V$_{3}$Cr$_{2}$Ru in No. 123 / PBEsol / frequency of the lowest Γ-point optical mode (negative values denote imaginary frequencies): 98.16 cm-1
ThAsS in P4/nmm, (100) surface, 7.9 Å film / TM (remark: doubtful: it includes the strain energy of another functional's geometry) / surface energy per unit area: 1.09 J/m^2
LaCoGe$_{2}$ in No. 63, (001) surface plane, 8.4 Å thin film / HISS / calculated energy gap: 0.00 eV
In$_{2}$AlAs$_{3}$ in No. 164 / PBEsol / bulk modulus: 76 GPa
HfTa$_{3}$ in No. 123 / PBEsol / atomic volume: 18.4 Å³ per atom
Sc$_{2}$PbZrO$_{6}$ in No. 146, neutral zirconium-on-scandium antisite defect (site 1 of 2), periodic cell with 70 atoms / r²SCAN+rVV10 / total spin moment m$_{s}$ of the cell: 1 Bohr magnetons / maximum site-projected spin moment: 0.147 Bohr magnetons
Pt8PdCu2 in C2/m, (001) surface, 11.8 Å film / vdW-DF-cx / density of states N(E) averaged over approximately E$_{F}$ ± 0.2 eV: 1.339 states/eV per atom
SrCa$_{2}$Ga$_{2}$ in No. 139, (100) surface plane, 14.5 Å thin film / r2SCAN / surface energy per unit area: 0.55 J/m^2
chalcopyrite AgInS$_{2}$, tantalum-on-indium substitution, substituted fraction x = 1/8 / rev-vdW-DF2 (remark: doubtful: the moment doesn't fit the electron count, so bands are partly filled on this k-mesh) / total spin moment m$_{s}$ of the cell: 1.292 Bohr magnetons / maximum site-projected spin moment: 0.701 Bohr magnetons
WSnS3Te in Imm2, (010) surface, 8.7 Å film / HSE06 (remark: doubtful: this k-mesh is coarse for a metal) / conduction band minimum below the vacuum level: 4.41 eV
Y$_{6}$BiAs$_{2}$S$_{3}$ in No. 2, neutral sulfur vacancy (site 2 of 2), 36-atom supercell, referenced to the pure elements / PBEsol / energy of formation: 4.42 eV
InAl$_{4}$Sb$_{5}$ in No. 82 / HSE06 (remark: doubtful: it includes the strain energy of another functional's geometry) / formation enthalpy: -0.27 eV per atom
Nb$_{3}$Co in No. 223 / mBEEF / density of states N(E) averaged over approximately E$_{F}$ ± 0.4 eV: 0.973 states/eV per atom
Hf3TiPd2 in P4mm, neutral Pd vacancy (13-fold site), 24-atom cell / r2SCAN / mean outward relaxation of the nearest neighbours around the defect: -0.029 Å / maximum host-atom displacement: 0.074 Å
CdInSbSe in R3m, (11-20) surface, 11.2 Å film / HSEsol / conduction band minimum below the vacuum level: 3.98 eV
NiSn$_{6}$Bi in No. 12, (110) surface plane, 17.1 Å thin film / HSE06 / calculated energy gap: 0.00 eV